HSE06@PBE gives a sheet of SnO (space group Pmn21) (2 layers) an E_vac − E_VBM of 5.82 eV. In experiments on SnO (P4/nmm), the ionisation energy is 4.65 eV (film, p-type, measured in air, photoelectron spectroscopy in air).